First-principles data

When Lu<sub>2</sub>ScGaO<sub>6</sub> (space group P2<sub>1</sub>/c) is calculated with HSE, the computed direct band gap is 6.50 eV.
When YAlS<sub>3</sub> (space group Pnma) is calculated with r²SCAN+rVV10, the ΔH<sub>f</sub> is -1.8 eV/atom.
When Ni<sub>2</sub>GeTe<sub>3</sub> (space group P2<sub>1</sub>) is calculated with r²SCAN+rVV10, the D<sub>calc</sub> is 7.96 g/cm³, the E<sub>compound</sub> − E<sub>competing</sub> phases is 82 meV atom⁻¹, the atomisation energy per atom is 3.72 eV/atom and the density of states at the Fermi level is 0.51 per eV per atom.
When LaPtSb (space group F-43m) is calculated with HSE, the computed VBM–CBM gap is 0.8 eV.
When Cu<sub>2</sub>HgSiTe<sub>3</sub>S (space group Cm) is calculated with strained cells' levels (r²SCAN, without spin-orbit coupling), the hole deformation potential is 2.8 eV.
When LiRh2SnSi2 (space group P63/mmc) is calculated with a learned potential, on a structure that the potential relaxed and DFT didn't, the MLIP-relaxed volume (no DFT relaxation) is 14.44 Å3/atom, the MLIP formation energy (MLIP-relaxed structure, no DFT relaxation) is -0.569 eV/atom and the machine-learned force field energy above the hull of competing phases (MLFF-optimised geometry, not optimised by DFT) is 103 meV atom⁻¹.
When Ag3 Hg1 O4 P1 (space group P1) is calculated with HSEsol, the computed direct band gap is 2.46 eV, the D<sub>calc</sub> is 7.98 g/cm³ and the E<sub>compound</sub> − E<sub>competing</sub> phases is -2 meV atom⁻¹.
When Bi<sub>2</sub>CoCrO<sub>6</sub> (space group R3) is calculated with r²SCAN+U, the ΔH<sub>f</sub> is -1.5 eV/atom.